Ta2WMo6 [C2/m, No. 12], uniaxial strain ∥ [001]: -1% by MACE-MPA-0 (machine-learned potential) → strain energy per atom 1.637 meV per atom, σ (uniaxial, tension positive) -3.218 GPa
MoCo3SiGe3 [P1], at 7.5 GPa by r²SCAN → first-shell Mo bond distance (max.) 2.865 Å, ΔV/V_0 -3.829 %
Mg3HgZnTe5 [R3m, No. 160] by PET-MAD-S 1.6 (machine-learned potential) → incompressibility 38 GPa
NbWTi2Te8 [Pmm2, No. 25] by r2SCAN+rVV10 → formation energy -0.50 eV/atom
Co2Fe5Ni5 [C2/m, No. 12] by HSE (remark: doubtful: it includes the strain energy of another functional's geometry) → formation energy -0.16 eV/atom
Ga5Al3AsSb7 [Pmm2, No. 25] by r²SCAN → lattice parameter along the a axis 4.309 Å, unit cell dimension b 8.629 Å, c-axis lattice parameter 12.17 Å, ρ 4.977 g cm⁻³, mean nearest-neighbour distance 2.613 Å
C6H6In2F2S4 [P-1, No. 2], at p = 1 GPa by HSE06+D3 → atomic volume 14.5 A^3/atom
H6MnO3F3 [R3m, No. 160] by r²SCAN (remark: doubtful: it includes the strain energy of another functional's geometry) → formation energy -1.60 eV/atom
Y2RuZnC [P4/mmm, No. 123], under biaxial strain of +1% in the (100) plane by PET-OMat-S (machine-learned potential) → atomic volume 19.4 A^3/atom
HgZn4S2Te3 [Cm, No. 8] by PET-OMAD-S (machine-learned potential) → Voigt–Reuss–Hill shear modulus 23.10 GPa, VRH-averaged elastic modulus E 60.69 GPa, isotropic Poisson ratio (VRH) 0.314, polycrystalline longitudinal sound velocity 3.779 km s⁻¹, isotropic aggregate V_S 1.969 km s⁻¹, elastic Debye temperature θ_D 223.3 K
Pd4NiCuSn2 [Pmmm, No. 47] by GGA-PBEsol (remark: without LO-TO splitting) → highest-frequency Γ mode without LO–TO splitting 223 cm⁻¹
Nb2WO8 [Cm, No. 8] by GGA-PBEsol → formation energy -2.52 eV/atom